Relaxed structures from a DFT study of N on Si's site at the threading edge (a-type) dislocation in SiC (P63mc)

They can include metastable forms and reference structures, such as a clean host or a free molecule. Learned potentials proposed many of the starting structures, and made any amorphous part.

The defect in the perfect supercell (C240NSi239, net moment 1 μB), relaxed in r2SCAN:
480
Lattice="15.3883 -15.992 0 15.3883 15.992 0 0 0 10.0766" pbc="T T T"
Si 16.927 -13.339 0.006
Si 0.011 0.007 0.007
Si 3.067 0.007 0.007
C 13.848 -13.325 1.882
C 16.927 -13.315 1.898
C 12.311 -10.662 1.886
C 15.389 -10.665 1.887
C 18.465 -10.665 1.887
C 7.693 -7.994 1.886
C 10.771 -7.996 1.887
C 13.85 -8 1.887
C 16.927 -8.001 1.888
C 20.004 -7.999 1.887
C 6.153 -5.327 1.887
C 9.231 -5.329 1.887
C 12.31 -5.332 1.887
C 15.388 -5.334 1.888
C 18.466 -5.334 1.888
C 21.544 -5.332 1.887
C 24.623 -5.329 1.887
C 4.613 -2.662 1.887
C 7.69 -2.663 1.888
C 10.77 -2.666 1.887
C 13.849 -2.667 1.887
C 16.927 -2.668 1.887
C 20.006 -2.667 1.887
C 23.085 -2.665 1.887
C 26.164 -2.663 1.888
C 3.087 -0.005 1.898
C 6.151 0.001 1.887
C 9.229 0 1.887
C 12.309 -0.001 1.887
C 15.388 -0.001 1.887
C 18.467 -0.001 1.887
C 21.546 -0.001 1.887
C 24.625 0.001 1.887
C 27.703 0.001 1.886
C 30.767 -0.005 1.898
C 4.618 2.666 1.882
C 7.693 2.666 1.886
C 10.771 2.665 1.886
C 13.849 2.665 1.886
C 16.927 2.665 1.886
C 20.006 2.665 1.886
C 23.084 2.666 1.886
C 26.161 2.666 1.886
C 6.155 5.33 1.886
C 9.233 5.331 1.886
C 12.311 5.331 1.886
C 15.389 5.331 1.886
C 18.466 5.331 1.886
C 21.544 5.331 1.886
C 24.621 5.332 1.886
C 7.695 7.996 1.887
C 10.773 7.998 1.886
C 13.85 7.997 1.886
C 16.927 7.997 1.886
C 20.004 7.997 1.886
C 12.313 10.665 1.887
C 15.389 10.663 1.886
C 18.465 10.663 1.886
C 13.852 13.33 1.886
C 16.927 13.325 1.882
Si 15.388 -14.215 2.503
Si 13.85 -11.551 2.515
Si 16.927 -11.552 2.524
Si 9.232 -8.883 2.517
Si 12.31 -8.885 2.517
Si 15.388 -8.89 2.519
Si 18.466 -8.89 2.519
Si 21.544 -8.886 2.517
Si 7.691 -6.217 2.518
Si 10.77 -6.219 2.518
Si 13.849 -6.223 2.518
Si 16.927 -6.224 2.519
Si 20.005 -6.223 2.518
Si 23.085 -6.219 2.518
Si 6.15 -3.55 2.518
Si 9.229 -3.552 2.519
Si 12.309 -3.555 2.518
Si 15.388 -3.556 2.518
Si 18.467 -3.556 2.518
Si 21.546 -3.555 2.518
Si 24.625 -3.552 2.518
Si 1.539 -0.888 2.503
Si 4.614 -0.887 2.524
Si 7.689 -0.886 2.519
Si 10.768 -0.888 2.518
Si 13.848 -0.89 2.518
Si 16.927 -0.89 2.518
Si 20.007 -0.89 2.518
Si 23.086 -0.888 2.518
Si 26.166 -0.886 2.518
Si 29.24 -0.887 2.524
Si 3.078 1.777 2.503
Si 6.154 1.777 2.516
Si 9.232 1.777 2.517
Si 12.31 1.777 2.517
Si 15.388 1.776 2.517
Si 18.467 1.776 2.517
Si 21.545 1.777 2.517
Si 24.623 1.777 2.517
Si 27.701 1.778 2.515
Si 4.616 4.441 2.516
Si 7.694 4.442 2.517
Si 10.772 4.443 2.517
Si 13.85 4.442 2.517
Si 16.927 4.442 2.517
Si 20.005 4.442 2.517
Si 23.083 4.443 2.517
Si 26.16 4.443 2.517
Si 9.234 7.109 2.517
Si 12.312 7.109 2.517
Si 15.389 7.108 2.517
Si 18.466 7.108 2.517
Si 21.543 7.109 2.517
Si 10.775 9.775 2.518
Si 13.851 9.774 2.517
Si 16.927 9.774 2.517
Si 20.003 9.775 2.517
Si 12.316 12.442 2.518
Si 15.389 12.44 2.515
Si 18.465 12.44 2.515
C 15.384 -14.212 4.387
C 13.849 -11.552 4.41
C 16.927 -11.56 4.421
C 9.231 -8.883 4.412
C 12.31 -8.886 4.412
C 15.389 -8.895 4.415
C 18.465 -8.895 4.415
C 21.545 -8.886 4.412
C 7.689 -6.215 4.413
C 10.769 -6.219 4.413
C 13.849 -6.225 4.414
C 16.927 -6.226 4.414
C 20.005 -6.225 4.414
C 23.086 -6.219 4.413
C 9.227 -3.551 4.414
C 12.308 -3.555 4.413
C 15.388 -3.557 4.413
C 18.467 -3.557 4.413
C 21.547 -3.555 4.413
C 24.628 -3.551 4.414
C 6.146 -3.547 4.415
C 1.539 -0.893 4.387
C 4.607 -0.883 4.422
C 7.684 -0.884 4.415
C 10.766 -0.888 4.414
C 13.847 -0.89 4.413
C 16.927 -0.89 4.413
C 20.007 -0.89 4.413
C 23.088 -0.888 4.413
C 26.171 -0.884 4.415
C 29.247 -0.883 4.421
C 3.082 1.78 4.387
C 6.153 1.778 4.41
C 9.231 1.778 4.412
C 12.309 1.776 4.412
C 15.388 1.776 4.412
C 18.467 1.776 4.412
C 21.545 1.777 4.412
C 24.624 1.778 4.412
C 27.701 1.778 4.41
C 4.617 4.44 4.41
C 7.694 4.443 4.412
C 10.772 4.443 4.412
C 13.85 4.442 4.412
C 16.927 4.442 4.412
C 20.005 4.442 4.412
C 23.083 4.443 4.412
C 26.16 4.443 4.412
C 9.235 7.109 4.412
C 12.312 7.109 4.412
C 15.389 7.108 4.412
C 18.466 7.108 4.412
C 21.543 7.109 4.412
C 10.777 9.777 4.413
C 13.852 9.775 4.412
C 16.927 9.774 4.411
C 20.003 9.775 4.412
C 12.32 12.445 4.415
C 15.39 12.44 4.41
C 18.464 12.44 4.41
Si 16.927 -13.353 5.005
Si 13.852 -13.328 5.028
Si 12.311 -10.663 5.035
Si 15.391 -10.676 5.039
Si 18.463 -10.675 5.039
Si 7.692 -7.993 5.036
Si 10.771 -7.996 5.036
Si 13.851 -8.004 5.037
Si 16.927 -8.005 5.038
Si 20.003 -8.004 5.037
Si 6.15 -5.324 5.037
Si 9.229 -5.328 5.037
Si 12.31 -5.334 5.037
Si 15.388 -5.336 5.037
Si 18.466 -5.336 5.037
Si 21.545 -5.334 5.037
Si 24.625 -5.328 5.037
Si 4.606 -2.655 5.039
Si 7.686 -2.661 5.038
Si 10.768 -2.665 5.037
Si 13.848 -2.668 5.037
Si 16.927 -2.668 5.036
Si 20.007 -2.668 5.037
Si 23.087 -2.665 5.037
Si 26.168 -2.661 5.037
Si 0.023 0.014 5.005
Si 3.055 0.014 5.005
Si 6.141 0.005 5.039
Si 9.225 0.001 5.037
Si 12.307 -0.001 5.036
Si 15.387 -0.002 5.036
Si 18.467 -0.002 5.036
Si 21.548 -0.001 5.036
Si 24.63 0.001 5.037
Si 27.713 0.005 5.039
Si 4.614 2.664 5.029
Si 7.692 2.666 5.035
Si 10.77 2.665 5.035
Si 13.849 2.665 5.035
Si 16.927 2.665 5.035
Si 20.006 2.665 5.035
Si 23.084 2.666 5.035
Si 26.163 2.666 5.035
Si 6.155 5.329 5.035
Si 9.233 5.332 5.036
Si 12.311 5.331 5.035
Si 15.388 5.331 5.035
Si 18.466 5.331 5.035
Si 21.544 5.332 5.035
Si 24.621 5.332 5.035
Si 7.695 7.996 5.036
Si 10.774 7.999 5.036
Si 13.851 7.998 5.035
Si 16.927 7.997 5.035
Si 20.004 7.998 5.035
Si 12.316 10.668 5.037
Si 15.39 10.664 5.035
Si 18.464 10.664 5.035
Si 13.86 13.337 5.039
Si 16.927 13.33 5.029
C 16.927 -13.548 6.9
C 13.85 -13.327 6.918
C 12.313 -10.666 6.924
C 15.411 -10.715 6.927
C 18.444 -10.715 6.927
C 7.691 -7.99 6.925
C 10.772 -7.997 6.925
C 13.857 -8.015 6.926
C 16.927 -8.014 6.927
C 19.997 -8.015 6.926
C 6.143 -5.313 6.926
C 9.228 -5.327 6.926
C 12.311 -5.337 6.926
C 15.389 -5.338 6.926
C 18.466 -5.338 6.926
C 21.543 -5.337 6.926
C 24.627 -5.327 6.926
C 7.679 -2.657 6.927
C 10.766 -2.666 6.926
C 13.847 -2.668 6.926
C 16.927 -2.669 6.926
C 20.007 -2.668 6.926
C 23.089 -2.666 6.926
C 26.175 -2.657 6.926
C 4.581 -2.619 6.927
C 6.098 0.008 6.927
C 9.212 0.001 6.926
C 12.303 -0.001 6.925
C 15.386 -0.002 6.925
C 18.468 -0.002 6.925
C 21.552 -0.001 6.925
C 24.642 0.001 6.926
C 27.757 0.008 6.926
C 0.191 0.111 6.9
C 2.887 0.11 6.9
C 4.616 2.665 6.919
C 7.688 2.665 6.924
C 10.768 2.665 6.924
C 13.848 2.665 6.924
C 16.927 2.665 6.924
C 20.007 2.665 6.924
C 23.086 2.665 6.924
C 26.166 2.666 6.923
C 6.153 5.326 6.924
C 9.232 5.332 6.925
C 12.31 5.332 6.924
C 15.388 5.332 6.924
C 18.466 5.332 6.924
C 21.544 5.332 6.924
C 24.622 5.332 6.924
C 7.695 7.995 6.925
C 10.776 8.002 6.925
C 13.851 8 6.924
C 16.927 8 6.924
C 20.004 8 6.924
C 12.323 10.679 6.926
C 15.391 10.668 6.923
C 18.463 10.668 6.923
C 16.927 13.328 6.919
C 13.885 13.373 6.927
N 1.539 0.888 7.21
Si 15.407 -12.516 7.562
Si 18.448 -12.515 7.563
Si 12.315 -12.44 7.556
Si 10.774 -9.774 7.556
Si 13.861 -9.8 7.557
Si 16.927 -9.797 7.558
Si 19.993 -9.8 7.558
Si 9.232 -7.105 7.556
Si 12.315 -7.117 7.556
Si 15.391 -7.118 7.557
Si 18.463 -7.118 7.557
Si 21.54 -7.117 7.556
Si 4.599 -4.418 7.557
Si 7.687 -4.435 7.557
Si 10.77 -4.444 7.556
Si 13.85 -4.447 7.556
Si 16.927 -4.447 7.556
Si 20.005 -4.447 7.556
Si 23.084 -4.444 7.556
Si 26.167 -4.435 7.557
Si 6.135 -1.765 7.558
Si 9.223 -1.776 7.557
Si 12.307 -1.778 7.556
Si 15.387 -1.779 7.556
Si 18.467 -1.779 7.556
Si 21.548 -1.778 7.556
Si 24.631 -1.776 7.557
Si 27.719 -1.765 7.558
Si 3.02 -1.723 7.563
Si 4.541 0.911 7.563
Si 7.665 0.892 7.558
Si 10.76 0.888 7.556
Si 13.846 0.887 7.556
Si 16.927 0.887 7.556
Si 20.009 0.888 7.556
Si 23.094 0.888 7.556
Si 26.19 0.892 7.557
Si 29.314 0.911 7.563
Si 6.152 3.552 7.556
Si 9.23 3.553 7.556
Si 12.309 3.554 7.555
Si 15.388 3.554 7.555
Si 18.467 3.554 7.555
Si 21.546 3.554 7.555
Si 24.625 3.554 7.555
Si 7.692 6.218 7.556
Si 10.772 6.222 7.555
Si 13.849 6.221 7.555
Si 16.927 6.221 7.555
Si 20.005 6.221 7.555
Si 23.082 6.222 7.555
Si 9.234 8.887 7.556
Si 12.316 8.894 7.556
Si 15.389 8.889 7.555
Si 18.466 8.889 7.555
Si 21.538 8.895 7.556
Si 13.867 11.574 7.557
Si 16.927 11.555 7.556
Si 15.446 14.27 7.563
C 12.314 -12.44 9.449
C 15.393 -12.449 9.45
C 18.462 -12.449 9.45
C 3.071 -1.767 9.45
C 29.249 0.89 9.45
C 6.152 3.552 9.449
C 18.467 3.554 9.45
C 21.545 3.554 9.45
C 24.624 3.554 9.45
C 13.849 6.221 9.45
C 16.927 6.221 9.45
C 20.005 6.221 9.45
C 15.389 8.888 9.45
C 18.466 8.888 9.45
C 16.927 11.555 9.449
C 15.395 14.225 9.45
C 10.774 -9.774 9.45
C 13.854 -9.78 9.451
C 16.927 -9.78 9.451
C 20.001 -9.78 9.451
C 9.233 -7.107 9.451
C 12.313 -7.111 9.451
C 15.389 -7.112 9.451
C 18.465 -7.112 9.451
C 21.542 -7.111 9.451
C 4.613 -4.435 9.451
C 7.692 -4.439 9.451
C 10.771 -4.443 9.451
C 13.85 -4.445 9.451
C 16.927 -4.445 9.451
C 20.005 -4.445 9.451
C 23.083 -4.443 9.451
C 26.163 -4.439 9.451
C 6.15 -1.774 9.451
C 9.229 -1.777 9.451
C 12.309 -1.778 9.451
C 15.388 -1.779 9.451
C 18.467 -1.779 9.451
C 21.546 -1.778 9.451
C 24.625 -1.777 9.451
C 27.704 -1.773 9.451
C 4.605 0.89 9.45
C 7.686 0.888 9.451
C 10.767 0.888 9.451
C 13.848 0.888 9.45
C 16.927 0.887 9.45
C 20.007 0.888 9.45
C 23.087 0.888 9.45
C 26.168 0.889 9.45
C 9.231 3.554 9.45
C 12.309 3.554 9.45
C 15.388 3.554 9.45
C 7.692 6.218 9.45
C 10.772 6.221 9.45
C 23.083 6.221 9.45
C 9.233 8.885 9.451
C 12.312 8.889 9.45
C 21.542 8.889 9.45
C 13.853 11.557 9.451
C 1.539 0.889 9.628
Si 13.854 -13.329 10.074
Si 12.312 -10.664 10.074
Si 15.391 -10.671 10.072
Si 18.463 -10.671 10.072
Si 7.693 -7.993 10.074
Si 10.772 -7.997 10.074
Si 13.851 -8.002 10.074
Si 16.927 -8.002 10.075
Si 20.003 -8.001 10.074
Si 6.152 -5.326 10.074
Si 9.231 -5.329 10.075
Si 12.311 -5.333 10.074
Si 15.389 -5.334 10.075
Si 18.466 -5.334 10.075
Si 21.544 -5.333 10.074
Si 24.623 -5.329 10.075
Si 4.609 -2.657 10.072
Si 7.689 -2.662 10.075
Si 10.769 -2.666 10.075
Si 13.849 -2.667 10.075
Si 16.927 -2.668 10.075
Si 20.006 -2.667 10.074
Si 23.085 -2.666 10.075
Si 26.165 -2.662 10.075
Si 6.145 0.003 10.072
Si 9.227 0 10.074
Si 12.308 -0.001 10.074
Si 15.388 -0.001 10.074
Si 18.467 -0.001 10.074
Si 21.547 -0.001 10.074
Si 24.627 0 10.074
Si 27.709 0.003 10.072
Si 4.612 2.663 10.074
Si 7.691 2.665 10.074
Si 10.77 2.665 10.074
Si 13.849 2.665 10.074
Si 16.927 2.665 10.074
Si 20.006 2.665 10.074
Si 23.085 2.665 10.074
Si 26.164 2.665 10.074
Si 6.154 5.328 10.074
Si 9.232 5.331 10.074
Si 12.31 5.332 10.074
Si 15.388 5.332 10.073
Si 18.466 5.332 10.073
Si 21.544 5.332 10.074
Si 24.622 5.331 10.073
Si 7.694 7.995 10.074
Si 10.773 7.998 10.074
Si 13.85 7.998 10.074
Si 16.927 7.998 10.073
Si 20.004 7.999 10.074
Si 12.314 10.666 10.074
Si 15.39 10.665 10.074
Si 18.464 10.665 10.074
Si 13.857 13.335 10.072
Si 16.927 13.333 10.074

The defect in the perfect supercell (C240NSi239, charge +1), relaxed in r2SCAN:
480
Lattice="15.3883 -15.992 0 15.3883 15.992 0 0 0 10.0766" pbc="T T T"
Si 13.842 -13.322 0.003
Si 15.388 -10.659 -0.001
Si 18.466 -10.659 -0.001
Si 16.927 -7.997 -0.001
Si 4.618 -2.666 -0.001
Si 7.693 -2.665 -0.001
Si 6.157 0 -0.001
Si 27.697 0 -0.001
Si 4.624 2.67 0.003
Si 13.848 13.326 -0.001
Si 16.927 13.319 0.003
C 16.927 -13.349 1.84
C 0.02 0.012 1.839
C 3.058 0.012 1.839
C 13.848 -13.325 1.885
C 12.31 -10.662 1.886
C 15.391 -10.67 1.889
C 18.463 -10.67 1.889
C 7.692 -7.993 1.887
C 10.771 -7.996 1.887
C 13.851 -8.001 1.888
C 16.927 -8.002 1.888
C 20.003 -8.001 1.888
C 6.151 -5.325 1.887
C 9.23 -5.329 1.887
C 12.31 -5.333 1.888
C 15.388 -5.334 1.888
C 18.466 -5.334 1.888
C 21.544 -5.333 1.888
C 24.624 -5.329 1.887
C 4.61 -2.657 1.889
C 7.689 -2.662 1.888
C 10.769 -2.666 1.888
C 13.848 -2.668 1.887
C 16.927 -2.668 1.888
C 20.006 -2.668 1.887
C 23.085 -2.666 1.888
C 26.165 -2.662 1.888
C 6.146 0.002 1.889
C 9.227 0 1.887
C 12.308 -0.001 1.887
C 15.387 -0.002 1.887
C 18.467 -0.002 1.887
C 21.546 -0.001 1.887
C 24.627 0 1.887
C 27.708 0.002 1.889
C 4.618 2.667 1.885
C 7.694 2.666 1.886
C 10.771 2.665 1.886
C 13.849 2.665 1.886
C 16.927 2.664 1.887
C 20.005 2.665 1.887
C 23.083 2.665 1.886
C 26.16 2.666 1.886
C 6.156 5.33 1.886
C 9.234 5.332 1.886
C 12.311 5.331 1.886
C 15.388 5.331 1.886
C 18.466 5.331 1.886
C 21.543 5.331 1.886
C 24.62 5.332 1.886
C 7.695 7.996 1.887
C 10.774 7.999 1.887
C 13.85 7.997 1.886
C 16.927 7.997 1.886
C 20.004 7.997 1.886
C 12.314 10.667 1.887
C 15.389 10.663 1.886
C 18.465 10.663 1.886
C 13.856 13.335 1.889
C 16.927 13.326 1.885
Si 15.388 -14.214 2.49
Si 16.927 -11.568 2.507
Si 13.846 -11.548 2.517
Si 9.23 -8.882 2.518
Si 12.309 -8.883 2.518
Si 15.389 -8.889 2.52
Si 18.465 -8.889 2.52
Si 21.545 -8.883 2.518
Si 7.691 -6.216 2.518
Si 10.77 -6.218 2.518
Si 13.849 -6.222 2.519
Si 16.927 -6.222 2.519
Si 20.005 -6.222 2.519
Si 23.084 -6.218 2.518
Si 9.23 -3.553 2.519
Si 12.31 -3.555 2.519
Si 15.388 -3.556 2.519
Si 18.466 -3.556 2.519
Si 21.544 -3.555 2.518
Si 24.623 -3.553 2.519
Si 6.152 -3.55 2.519
Si 1.539 -0.887 2.49
Si 4.6 -0.878 2.507
Si 7.69 -0.887 2.519
Si 10.769 -0.889 2.518
Si 13.848 -0.89 2.518
Si 16.927 -0.89 2.518
Si 20.006 -0.89 2.518
Si 23.085 -0.889 2.518
Si 26.164 -0.887 2.519
Si 29.254 -0.878 2.507
Si 3.078 1.778 2.49
Si 6.159 1.78 2.516
Si 9.234 1.777 2.517
Si 12.311 1.776 2.518
Si 15.388 1.775 2.518
Si 18.466 1.775 2.518
Si 21.543 1.776 2.518
Si 24.62 1.777 2.517
Si 27.695 1.78 2.516
Si 4.62 4.444 2.517
Si 7.697 4.444 2.517
Si 10.773 4.443 2.517
Si 13.85 4.441 2.517
Si 16.927 4.441 2.517
Si 20.004 4.441 2.517
Si 23.081 4.443 2.517
Si 26.157 4.444 2.517
Si 9.235 7.109 2.518
Si 12.312 7.108 2.517
Si 15.388 7.106 2.517
Si 18.466 7.106 2.517
Si 21.543 7.108 2.517
Si 10.774 9.775 2.518
Si 13.85 9.772 2.517
Si 16.927 9.771 2.517
Si 20.004 9.772 2.517
Si 12.314 12.442 2.519
Si 15.389 12.435 2.516
Si 18.465 12.435 2.516
C 15.388 -14.214 4.389
C 13.848 -11.552 4.41
C 16.927 -11.587 4.428
C 9.23 -8.882 4.412
C 12.309 -8.886 4.412
C 15.391 -8.899 4.415
C 18.463 -8.899 4.415
C 21.545 -8.886 4.412
C 7.688 -6.214 4.413
C 10.768 -6.218 4.413
C 13.849 -6.226 4.414
C 16.927 -6.227 4.414
C 20.005 -6.226 4.414
C 23.086 -6.218 4.413
C 9.225 -3.55 4.414
C 12.307 -3.556 4.414
C 15.387 -3.558 4.414
C 18.467 -3.558 4.414
C 21.547 -3.556 4.414
C 24.628 -3.55 4.414
C 6.143 -3.543 4.415
C 1.539 -0.887 4.389
C 4.583 -0.868 4.428
C 7.679 -0.884 4.415
C 10.765 -0.888 4.414
C 13.847 -0.89 4.413
C 16.927 -0.891 4.413
C 20.008 -0.89 4.413
C 23.089 -0.888 4.414
C 26.175 -0.884 4.415
C 29.271 -0.868 4.428
C 3.077 1.778 4.389
C 6.153 1.78 4.41
C 9.23 1.778 4.412
C 12.309 1.776 4.412
C 15.388 1.775 4.412
C 18.466 1.775 4.412
C 21.545 1.776 4.412
C 24.623 1.778 4.412
C 27.701 1.78 4.41
C 4.618 4.44 4.41
C 7.695 4.443 4.412
C 10.772 4.442 4.412
C 13.849 4.442 4.412
C 16.927 4.441 4.412
C 20.005 4.442 4.412
C 23.082 4.443 4.412
C 26.159 4.443 4.412
C 9.236 7.11 4.412
C 12.312 7.109 4.412
C 15.389 7.108 4.412
C 18.465 7.108 4.412
C 21.542 7.109 4.412
C 10.777 9.778 4.413
C 13.852 9.775 4.412
C 16.927 9.774 4.411
C 20.002 9.775 4.412
C 12.322 12.449 4.415
C 15.392 12.44 4.41
C 18.463 12.44 4.41
Si 16.927 -13.375 5.033
Si 13.846 -13.324 5.025
Si 12.307 -10.66 5.035
Si 15.389 -10.677 5.035
Si 18.465 -10.677 5.035
Si 7.69 -7.993 5.036
Si 10.769 -7.995 5.036
Si 13.85 -8.003 5.036
Si 16.927 -8.004 5.038
Si 20.004 -8.003 5.036
Si 6.149 -5.325 5.036
Si 9.229 -5.328 5.037
Si 12.309 -5.333 5.037
Si 15.388 -5.335 5.037
Si 18.466 -5.335 5.037
Si 21.545 -5.333 5.037
Si 24.625 -5.328 5.037
Si 4.603 -2.655 5.034
Si 7.687 -2.661 5.038
Si 10.768 -2.666 5.037
Si 13.848 -2.667 5.037
Si 16.927 -2.668 5.037
Si 20.006 -2.667 5.037
Si 23.086 -2.666 5.037
Si 26.167 -2.661 5.038
Si 0.043 0.026 5.033
Si 3.035 0.026 5.033
Si 6.141 0.008 5.034
Si 9.226 0.002 5.036
Si 12.307 -0.001 5.036
Si 15.387 -0.002 5.036
Si 18.467 -0.002 5.036
Si 21.547 -0.001 5.036
Si 24.628 0.002 5.036
Si 27.713 0.007 5.034
Si 4.62 2.668 5.025
Si 7.697 2.668 5.035
Si 10.772 2.666 5.036
Si 13.85 2.664 5.036
Si 16.927 2.664 5.036
Si 20.005 2.664 5.036
Si 23.082 2.666 5.036
Si 26.157 2.668 5.035
Si 6.159 5.332 5.035
Si 9.236 5.333 5.036
Si 12.312 5.331 5.036
Si 15.389 5.329 5.036
Si 18.465 5.329 5.036
Si 21.542 5.331 5.036
Si 24.618 5.333 5.036
Si 7.697 7.997 5.036
Si 10.775 7.999 5.036
Si 13.851 7.996 5.035
Si 16.927 7.994 5.035
Si 20.003 7.996 5.035
Si 12.317 10.667 5.036
Si 15.39 10.659 5.034
Si 18.465 10.659 5.034
Si 13.863 13.336 5.034
Si 16.927 13.324 5.024
C 13.846 -13.324 6.916
C 12.312 -10.664 6.924
C 15.408 -10.707 6.923
C 18.445 -10.707 6.923
C 7.69 -7.99 6.925
C 10.771 -7.996 6.925
C 13.856 -8.013 6.926
C 16.927 -8.012 6.927
C 19.998 -8.013 6.926
C 6.144 -5.314 6.925
C 9.228 -5.327 6.926
C 12.311 -5.336 6.926
C 15.389 -5.338 6.926
C 18.465 -5.338 6.926
C 21.543 -5.336 6.926
C 24.626 -5.327 6.926
C 7.68 -2.657 6.926
C 10.766 -2.666 6.926
C 13.847 -2.668 6.926
C 16.927 -2.669 6.926
C 20.007 -2.669 6.926
C 23.088 -2.666 6.926
C 26.174 -2.657 6.926
C 4.587 -2.623 6.923
C 6.105 0.006 6.923
C 9.214 0.001 6.925
C 12.303 -0.001 6.925
C 15.386 -0.002 6.925
C 18.468 -0.002 6.925
C 21.551 -0.001 6.925
C 24.64 0.001 6.925
C 27.749 0.006 6.923
C 4.62 2.668 6.916
C 7.691 2.666 6.924
C 10.769 2.665 6.924
C 13.848 2.664 6.925
C 16.927 2.664 6.925
C 20.006 2.664 6.925
C 23.085 2.665 6.924
C 26.163 2.666 6.924
C 6.154 5.328 6.924
C 9.233 5.332 6.925
C 12.31 5.331 6.925
C 15.388 5.331 6.925
C 18.466 5.331 6.925
C 21.544 5.332 6.925
C 24.621 5.332 6.925
C 7.695 7.996 6.925
C 10.775 8.002 6.925
C 13.85 7.999 6.924
C 16.927 7.998 6.924
C 20.004 7.999 6.924
C 12.321 10.678 6.925
C 15.39 10.666 6.923
C 18.464 10.666 6.923
C 16.927 13.324 6.916
C 13.879 13.368 6.923
C 16.927 -13.522 6.979
C 0.17 0.099 6.979
C 2.908 0.099 6.979
N 1.539 0.889 7.53
Si 15.379 -12.487 7.569
Si 18.475 -12.487 7.569
Si 12.304 -12.434 7.555
Si 10.77 -9.771 7.556
Si 13.855 -9.791 7.557
Si 16.927 -9.789 7.558
Si 19.999 -9.791 7.557
Si 9.231 -7.105 7.556
Si 12.313 -7.114 7.557
Si 15.39 -7.115 7.557
Si 18.464 -7.115 7.557
Si 21.541 -7.114 7.557
Si 4.603 -4.426 7.557
Si 7.689 -4.437 7.557
Si 10.771 -4.444 7.557
Si 13.85 -4.446 7.557
Si 16.927 -4.446 7.557
Si 20.005 -4.446 7.557
Si 23.084 -4.444 7.557
Si 26.165 -4.437 7.557
Si 3.03 -1.759 7.569
Si 6.141 -1.768 7.558
Si 9.226 -1.776 7.557
Si 12.308 -1.778 7.557
Si 15.387 -1.779 7.557
Si 18.467 -1.779 7.557
Si 21.546 -1.778 7.557
Si 24.628 -1.776 7.557
Si 27.713 -1.768 7.558
Si 4.578 0.921 7.569
Si 7.675 0.893 7.557
Si 10.764 0.888 7.556
Si 13.847 0.887 7.556
Si 16.927 0.887 7.556
Si 20.007 0.887 7.556
Si 23.09 0.888 7.556
Si 26.179 0.893 7.557
Si 29.276 0.921 7.569
Si 6.162 3.558 7.555
Si 9.235 3.555 7.556
Si 12.311 3.554 7.556
Si 15.388 3.553 7.556
Si 18.466 3.553 7.556
Si 21.543 3.554 7.556
Si 24.619 3.555 7.556
Si 7.696 6.221 7.556
Si 10.774 6.222 7.556
Si 13.85 6.219 7.556
Si 16.927 6.219 7.556
Si 20.004 6.22 7.556
Si 23.08 6.222 7.556
Si 9.235 8.887 7.556
Si 12.316 8.892 7.556
Si 15.388 8.884 7.556
Si 18.466 8.884 7.556
Si 21.538 8.892 7.556
Si 16.927 11.544 7.555
Si 13.863 11.566 7.557
Si 15.435 14.233 7.569
C 1.539 0.889 9.254
C 12.311 -12.438 9.449
C 15.38 -12.44 9.448
C 18.474 -12.44 9.448
C 3.072 -1.782 9.448
C 4.619 0.897 9.448
C 29.235 0.897 9.448
C 6.155 3.554 9.449
C 16.927 6.22 9.45
C 15.389 8.887 9.45
C 18.466 8.887 9.45
C 16.927 11.552 9.448
C 15.394 14.21 9.448
C 10.772 -9.773 9.45
C 13.852 -9.778 9.451
C 16.927 -9.779 9.451
C 20.002 -9.778 9.451
C 9.232 -7.106 9.451
C 12.312 -7.111 9.451
C 15.389 -7.112 9.452
C 18.465 -7.112 9.452
C 21.542 -7.111 9.451
C 4.613 -4.436 9.451
C 7.692 -4.439 9.451
C 10.771 -4.443 9.451
C 13.849 -4.445 9.451
C 16.927 -4.445 9.452
C 20.005 -4.445 9.451
C 23.083 -4.443 9.451
C 26.162 -4.439 9.451
C 6.15 -1.773 9.451
C 9.23 -1.777 9.451
C 12.309 -1.778 9.451
C 15.388 -1.779 9.451
C 18.466 -1.779 9.451
C 21.545 -1.778 9.451
C 24.624 -1.777 9.451
C 27.704 -1.773 9.451
C 7.688 0.889 9.451
C 10.768 0.888 9.451
C 13.848 0.887 9.451
C 16.927 0.887 9.451
C 20.006 0.887 9.451
C 23.086 0.888 9.451
C 26.166 0.889 9.451
C 9.232 3.554 9.45
C 12.31 3.554 9.45
C 15.388 3.553 9.45
C 18.466 3.553 9.45
C 21.544 3.554 9.45
C 24.622 3.554 9.45
C 7.694 6.219 9.45
C 10.772 6.221 9.45
C 13.849 6.22 9.45
C 20.005 6.22 9.45
C 23.082 6.221 9.45
C 9.233 8.886 9.451
C 12.312 8.889 9.45
C 21.542 8.889 9.45
C 13.852 11.556 9.451
Si 16.927 -13.318 10.014
Si 3.084 -0.003 10.014
Si 30.769 -0.003 10.014
Si 12.308 -10.66 10.075
Si 7.693 -7.994 10.074
Si 10.771 -7.995 10.075
Si 13.85 -7.997 10.075
Si 20.004 -7.997 10.075
Si 6.155 -5.329 10.074
Si 9.232 -5.33 10.075
Si 12.311 -5.332 10.075
Si 15.389 -5.332 10.075
Si 18.466 -5.332 10.075
Si 21.543 -5.332 10.075
Si 24.622 -5.33 10.075
Si 10.771 -2.666 10.075
Si 13.849 -2.667 10.075
Si 16.927 -2.667 10.075
Si 20.005 -2.667 10.075
Si 23.083 -2.666 10.075
Si 26.161 -2.665 10.075
Si 9.232 -0.001 10.075
Si 12.309 -0.001 10.075
Si 15.388 -0.001 10.075
Si 18.466 -0.001 10.075
Si 21.544 -0.001 10.074
Si 24.622 -0.001 10.075
Si 7.696 2.667 10.074
Si 10.772 2.665 10.074
Si 13.849 2.664 10.074
Si 16.927 2.664 10.074
Si 20.005 2.664 10.074
Si 23.082 2.665 10.074
Si 26.158 2.667 10.074
Si 6.157 5.332 10.074
Si 9.234 5.332 10.074
Si 12.311 5.331 10.074
Si 15.388 5.33 10.074
Si 18.466 5.33 10.074
Si 21.543 5.331 10.074
Si 24.62 5.332 10.074
Si 7.695 7.997 10.075
Si 10.773 7.998 10.074
Si 13.85 7.996 10.074
Si 16.927 7.995 10.074
Si 20.005 7.996 10.074
Si 12.311 10.663 10.074
Si 15.388 10.66 10.074
Si 18.466 10.66 10.074
